{"compound": "ordered GaAs0.25P0.25Sb0.5", "space_group": "I-4, no. 82", "method": "PET-OMat-S (machine-learned potential)", "formation energy [eV atom⁻¹]": -0.23}